Calculated properties

| formula | symmetry | case | functional | DOS within ~0.2 eV of E_F [states/eV per atom] |
|---|---|---|---|---|
| Hf2Ag | I4/mmm | (001) surface, 17.7 Å film | DFT-PBEsol | 1.088 |
| WGeSi | Cmcm | - | DFT-r2SCAN | 0.115 |
| delta′-NTi2 | I41/amd | - | DFT (LDA) | 0.421 |
| NiSi | - | (100) film, about 10 Å thick | revPBE | 0.409 |